DFT results

We ran HSE06 on r2SCAN geometries on a Zn atom (neighbours O at 1.92, 1.95 and 2.04 Å; nearest metal Zn at 2.66 Å; 1.81 Å from the defect) with the most spin in its sphere at an O vacancy holding one H (charge 0; as H on metal; the missing O was bonded to 4 Zn; nearest metals Zn at 1.5 Å, Zn at 1.6 Å, Zn at 1.8 Å, Zn at 2.4 Å and Zn at 3.5 Å) in amorphous Ga-Zn oxide (Ga:Zn = 1:2) (remark: not checked against measurements; a learned potential made the glass; the isotropic part lacks core polarization; this form is never the stable one in HSE06) and found that its isotropic part of the ⁶⁷Zn hyperfine interaction is 380 MHz, its smallest-magnitude principal value of the ⁶⁷Zn hyperfine tensor is 366 MHz, its ⁶⁷Zn hyperfine principal value (intermediate in magnitude) is 369 MHz and its principal ⁶⁷Zn hyperfine coupling constant of largest magnitude is 405 MHz.
We ran r²SCAN on a Zn atom (neighbours O at 1.93, 1.99 and 2.06 Å; nearest metal Ga at 2.86 Å; 2.28 Å from the defect) with the most spin in its sphere at an O vacancy holding one H (charge 0; as H on metal; the missing O was bonded to 2 Ga and 1 Zn; nearest metals Ga at 1.7 Å, Ga at 1.9 Å, Zn at 2.3 Å, Zn at 3.0 Å and Zn at 3.3 Å) in amorphous Ga-Zn oxide (Ga:Zn = 1:1) (remark: not checked against measurements; a learned potential made the glass; it may ionize in a larger cell; the isotropic part lacks core polarization; this form is never the stable one in HSE06) and found that its isotropic part of the ⁶⁷Zn hyperfine interaction is 353 MHz, its smallest-magnitude principal value of the ⁶⁷Zn hyperfine tensor is 343 MHz, its ⁶⁷Zn hyperfine principal value (intermediate in magnitude) is 345 MHz and its principal ⁶⁷Zn hyperfine coupling constant of largest magnitude is 372 MHz.
When a Zn atom (neighbours O at 1.91, 1.91 and 2.15 Å; nearest metal Ga at 2.78 Å; 1.67 Å from the defect) at an O vacancy holding one H (charge 0; as H on metal; the missing O was bonded to 1 In, 1 Ga and 1 Zn; nearest metals Zn at 1.7 Å, Ga at 1.8 Å, In at 2.3 Å, Zn at 3.4 Å and Zn at 3.5 Å) in amorphous indium gallium zinc oxide with an atomic ratio of In:Ga:Zn = 5:1:6 is calculated with LAK on r2SCAN geometries (remark: not checked against measurements; a learned potential made the glass; it may ionize in a larger cell; the isotropic part lacks core polarization; this form is never the stable one in HSE06), the isotropic part of the ⁶⁷Zn hyperfine interaction is 112 MHz, the smallest-magnitude principal value of the ⁶⁷Zn hyperfine tensor is 101 MHz, the ⁶⁷Zn hyperfine principal value (intermediate in magnitude) is 106 MHz and the principal ⁶⁷Zn hyperfine coupling constant of largest magnitude is 131 MHz.
When a Zn atom (neighbours O at 1.96, 2.01, 2.16 and 2.20 Å; H at 1.73 Å; nearest metal Ga at 3.09 Å; 1.73 Å from the defect) at an O vacancy with one H 2.3 Å away (charge 0; as H on metal; the missing O was bonded to 1 Ga and 2 Zn; the metals nearest to the vacant site are Ga at 1.7 Å, Zn at 1.8 Å, Zn at 2.2 Å, Zn at 2.6 Å and Ga at 3.2 Å) in amorphous indium gallium zinc oxide with an atomic ratio of In:Ga:Zn = 1:3:6 is calculated with LAK on r2SCAN geometries (remark: not checked against measurements; a learned potential made the glass; the isotropic part lacks core polarization; this form is never the stable one in HSE06), the isotropic part of the ⁶⁷Zn hyperfine interaction is 36.3 MHz, the smallest-magnitude principal value of the ⁶⁷Zn hyperfine tensor is 31.2 MHz, the ⁶⁷Zn hyperfine principal value (intermediate in magnitude) is 32.7 MHz and the principal ⁶⁷Zn hyperfine coupling constant of largest magnitude is 44.9 MHz.